Simulation summary

the Nb4CrN5 (001) surface (I4/m, no. 87) (6.5 Å film) was studied in r2SCAN, where its D(E) averaged from about 0.2 eV below to about 0.2 eV above EF equals 0.385 states/eV per atom, its spin polarization near EF equals 41.07 % and its maximum atom-resolved spin moment equals 3.005 μ_B. lead tetroxide (Pbam, no. 55) was studied in SevenNet-0 (machine-learned potential), where its formation energy equals -1.05 eV atom⁻¹. Experimentally, Pb3O4 (P42/mbc) has a formation enthalpy of -718.4 kJ/mol, or -1.064 eV/atom (298.15 K). Within MACE-MPA-0 (machine-learned potential), the Fe2Al (110) surface (I4_1/amd, no. 141) (3.8 Å film) is found to have a γ_surf of 2.06 J/m^2. Within BEEF-vdW, the (11-20) surface of Ru2Co3Ni2 (R3m) (6.4 Å film) is found to have a computed Eg of 0.00 eV. Within r2SCAN, the Se(Br) defect in CsScCdBr6 (P312, no. 149) (1 in 18) is found to have a computed widest DOS gap near the Fermi level EF of 1.876 eV and a computed ε(lowest unoccupied) − ε(highest occupied) of 0.975 eV. Within vdW-DF-C09, the (11-20) surface of LaPt2Ga (P63/mmc) (10.9 Å film) is found to have a D(E) averaged from about 0.2 eV below to about 0.2 eV above EF of 0.482 states/eV per atom. Within HSE06, W4Mn (I4/m, no. 87) (remark: doubtful: it includes the strain energy of another functional's geometry) is found to have a formation energy of 0.28 eV atom⁻¹. Within PBEsol, Pd2AgGa (P4/mmm, no. 123) is found to have a D(E) averaged from about 0.2 eV below to about 0.2 eV above EF of 0.290 states/eV per atom, an avg. Fermi velocity vF of 8.478 10⁵ m/s, a polycrystalline shear modulus in the Voigt-Reuss-Hill approximation of 50.78 GPa, a Young's modulus (Voigt–Reuss–Hill average) of 137.6 GPa, an elastic modulus C11 of 218.7 GPa and an elastic modulus C12 of 115.8 GPa. Within LDA, P substituting for O (next to 6 La) in La3CdO4 (Pm-3m) (25% P) is found to have a D(E) averaged from about 0.4 eV below to about 0.4 eV above EF of 0.352 states/eV per atom. Within r2SCAN, the Hf2In4Ga (100) surface (P4/mbm, no. 127) (10.0 Å film) is found to have an electron work function of 3.91 eV. Within PBEsol, the Au(Mo) defect in molybdenum hemicarbide (P-31m, no. 162) (1 in 18) (remark: doubtful) is found to have a substitution energy of 2.57 eV. Within PET-OMAD-S (machine-learned potential), B5N2P2As (I-4m2, no. 119) is found to have an elastic modulus C44 of 180.7 GPa, a Voigt-Reuss-Hill Poisson ratio ν_VRH of 0.204 and a Vickers hardness (empirical model) of 22.24 GPa. the KAg2PSe4 (100) surface (I-42m, no. 121) (6.8 Å film) was studied in r2SCAN, where its ionization energy equals 4.92 eV. the magnesium carbodiimide (110) surface (I-42d, no. 122) (9.5 Å film) was studied in MS1 (remark: doubtful: the cells may differ in a second way, such as a distortion that only some of them made, so their differences needn't come from the stated change), where its electron affinity (EA) equals 1.97 eV. Within r2SCAN+rVV10, a neutral Rh vacancy in YRh4NiGa2 (P4/mmm) (32-atom cell) is found to have a D(E) averaged from about 0.4 eV below to about 0.4 eV above EF of 0.442 states/eV per atom, a spin polarization near EF of -31.62 %, a net spin magnetisation per cell of 5.683 μ_B and a maximum atom-resolved spin moment of 0.983 μ_B. Within PET-OMAD-S (machine-learned potential), a neutral Ga vacancy (site 3 of 3) in InGa5As6 (P-4m2) (24-atom cell, from the pure elements) is found to have an E_f of 3.01 eV. Within LDA, SrPbCu4O6 (C2/m, no. 12) is found to have a formation energy of -1.27 eV atom⁻¹. Ti9Al4Ga2 (Cm, no. 8) was studied in PBEsol, where its magnetic moment equals 0.15 μB/atom. Within HSE06, the Ti2N2S (010) surface (Cmc2_1, no. 36) (8.9 Å film) is found to have a mean nearest-neighbor separation of 1.919 Å, a slab thickness d between the centres of the outermost atoms of 8.277 Å and a shortest interatomic distance of 1.719 Å. FeCo4Si3 (Cmmm) was studied in LDA (remark: doubtful), where its volume equals 10.0 Å3/atom. Within HSE06, the neutral V(C) defect (5-fold site) in Hf6C5 (R-3m, no. 166) (33-atom cell) is found to have a D(E) averaged from about 0.4 eV below to about 0.4 eV above EF of 0.273 states/eV per atom. Within r2SCAN, a neutral Sc vacancy (next to 8 Pd and 6 Sc) in Sc4IrPd3 (P4/mmm) (32-atom cell, from the pure elements) (remark: doubtful) is found to have an E_f of 2.40 eV. Within HSE06, the neutral Ta(Ir) defect in Ta7Ir (Pm-3, no. 200) (32-atom cell, Ir-rich) (remark: doubtful: it includes the strain energy of another functional's geometry) is found to have an E_f of 2.97 eV. the PdFeOTe (101) surface (P4/nmm, no. 129) (3.5 Å film) was studied in BEEF-vdW (remark: doubtful: the cells may differ in a second way, such as a distortion that only some of them made, so their differences needn't come from the stated change), where its magnetic moment equals 0.85 μB/atom. half-Heusler ZrNiGe was studied in r2SCAN+rVV10, where its formation energy equals -0.87 eV atom⁻¹. Mo substituting for Mn in MnAu7 (C2/m) (1 in 4) was studied in LDA, where its D(E) averaged from about 0.4 eV below to about 0.4 eV above EF equals 0.402 states/eV per atom, its spin polarization near EF equals -14.08 %, its net spin magnetisation per cell equals 13.52 μ_B and its maximum atom-resolved spin moment equals 3.877 μ_B. CoPd2NiGe8 (C2) was studied in PET-OMat-S (machine-learned potential), where its polycrystalline shear modulus in the Voigt-Reuss-Hill approximation equals 33.53 GPa, its Young's modulus (Voigt–Reuss–Hill average) equals 91.02 GPa, its maximum zone-centre phonon frequency ω_max of the modelled cell equals 239.8 cm-1, its mixing energy relative to Co3NiGe8 and Pd3NiGe8 in the C2 structure equals 19.83 meV atom⁻¹, its Voigt-Reuss-Hill Poisson ratio ν_VRH equals 0.357 and its longitudinal wave speed cL in a polycrystal equals 4.436 km s⁻¹. Within r2SCAN, Zr2CuSi4 (Cmcm, no. 63) is found to have a length of lattice vector a of 3.690 Å, a b of 33.03 Å and a lattice parameter c of 3.675 Å. The (100) surface of RbK2NbO4 (I-42m) (5.9 Å film) was studied in HISS, where its electron affinity (EA) equals 0.88 eV. A neutral S interstitial in Cd2Zn3S3Se2 (Imm2) (30-atom cell, from the pure elements) was studied in PBEsol+D3 (remark: doubtful: it includes the strain energy of another functional's geometry), where its E_f equals 0.88 eV. Ta4Co7IrAl4 (Amm2) (middle pair) was studied in HSEsol, where its D(E) averaged from about 0.4 eV below to about 0.4 eV above EF equals 0.151 states/eV per atom, its spin polarization near EF equals 91.22 %, its net spin magnetisation per cell equals 16 μ_B and its maximum atom-resolved spin moment equals 1.522 μ_B. In substituting for Bi in NiBiTe (P3m1) (1 in 9) was studied in r2SCAN, where its length of lattice vector a equals 3.926 Å, its lattice parameter c equals 5.423 Å, its mean dopant-site bond length (CN = 3) equals 2.705 Å and its ΔV_atom/V_atom equals -0.634 %.